Simulation summary

Crystal & Space group & System & Method & Result \\
\hline
CrVZrN3 & No. 156 & - & PBEsol & G_VRH 158.6 GPa; polycrystalline Young's modulus (Hill) 399.3 GPa; second-order elastic constant C11 492.0 GPa; second-order elastic constant C12 165.9 GPa; second-order elastic constant C13 187.3 GPa; second-order elastic constant C33 422.9 GPa \\
Al6PAs5 & No. 146 & - & MACE-MPA-0 (machine-learned potential) & G_VRH 34.94 GPa; polycrystalline Young's modulus (Hill) 92.32 GPa; second-order elastic constant C11 133.5 GPa; second-order elastic constant C12 65.91 GPa; second-order elastic constant C13 53.22 GPa; second-order elastic constant C33 164.0 GPa \\
Be8ZrTa3 & No. 69 & - & PET-OMat-S (machine-learned potential) & G_VRH 133.7 GPa; polycrystalline Young's modulus (Hill) 310.1 GPa; ν (Hill average) 0.159; longitudinal wave velocity of the polycrystalline aggregate 6.349 km/s; speed of sound (shear waves, polycrystal) 4.042 km/s; Debye temperature from elastic constants 578.8 K \\
barium germanate (BaGeO3) & No. 166 & on the lattice of BaSiO3 & SevenNet-0 (machine-learned potential) & G_VRH 75.49 GPa; polycrystalline Young's modulus (Hill) 198.4 GPa; second-order elastic constant C11 269.1 GPa; second-order elastic constant C12 125.2 GPa; second-order elastic constant C13 115.2 GPa; second-order elastic constant C33 362.8 GPa \\
Zr6GaP2 & No. 189 & - & SevenNet-0 (machine-learned potential) & G_VRH 38.37 GPa; polycrystalline Young's modulus (Hill) 105.0 GPa; second-order elastic constant C11 183.8 GPa; second-order elastic constant C12 119.7 GPa; second-order elastic constant C13 104.9 GPa; second-order elastic constant C33 170.4 GPa \\
AgAlPbSe4 & No. 82 & - & PET-OMAD-S (machine-learned potential) & G_VRH 14.07 GPa; polycrystalline Young's modulus (Hill) 35.95 GPa; second-order elastic constant C11 36.43 GPa; second-order elastic constant C12 16.23 GPa; second-order elastic constant C13 25.18 GPa; second-order elastic constant C33 43.61 GPa \\
Sc5Bi4Se & No. 139 & - & SevenNet-0 (machine-learned potential) & G_VRH 18.08 GPa; polycrystalline Young's modulus (Hill) 49.39 GPa; second-order elastic constant C11 81.65 GPa; second-order elastic constant C12 67.16 GPa; second-order elastic constant C13 38.44 GPa; second-order elastic constant C33 99.88 GPa \\
Cs5AuO2Se & No. 123 & - & PBEsol & G_VRH 8.25 GPa; polycrystalline Young's modulus (Hill) 21.98 GPa; second-order elastic constant C11 37.80 GPa; second-order elastic constant C12 8.55 GPa; second-order elastic constant C13 13.87 GPa \\
ordered LiMg0.5Cd0.5As & No. 115 & - & MACE-MPA-0+D3(BJ) (machine-learned potential) & G_VRH 30.84 GPa; polycrystalline Young's modulus (Hill) 78.74 GPa; second-order elastic constant C11 103.5 GPa; second-order elastic constant C12 33.53 GPa; second-order elastic constant C13 40.42 GPa; second-order elastic constant C33 93.21 GPa \\
LaAu5 & No. 191 & - & PET-OMat-S (machine-learned potential) & G_VRH 20.24 GPa; polycrystalline Young's modulus (Hill) 57.06 GPa; second-order elastic constant C11 144.7 GPa; second-order elastic constant C12 96.00 GPa; second-order elastic constant C13 80.73 GPa; second-order elastic constant C33 145.9 GPa \\
Mg3Y2Co2 & No. 12 & - & MACE-MPA-0 (machine-learned potential) & G_VRH 24.50 GPa; polycrystalline Young's modulus (Hill) 63.86 GPa; ν (Hill average) 0.303; longitudinal wave velocity of the polycrystalline aggregate 4.563 km/s; speed of sound (shear waves, polycrystal) 2.424 km/s; Debye temperature from elastic constants 292.4 K \\
Sc5Co4Si & No. 123 & - & SevenNet-l3i5 (machine-learned potential) & G_VRH 23.71 GPa; polycrystalline Young's modulus (Hill) 66.39 GPa; second-order elastic constant C11 148.2 GPa; second-order elastic constant C12 89.58 GPa; second-order elastic constant C13 94.59 GPa; second-order elastic constant C33 144.5 GPa \\